Within r2SCAN+rVV10, a single Pb atom adsorbed on graphene is found to have an adatom–C bond length (shortest) at the most stable site of 2.86 Å, an adsorption height at the most stable site, measured from the clean surface's topmost atom of 2.90 Å, a net atomic charge from Bader analysis at the most stable site of 0.14 e and a Hirshfeld spin moment (absolute value) of the adsorbed atom at its global-minimum adsorption site of 1.62 Bohr magnetons.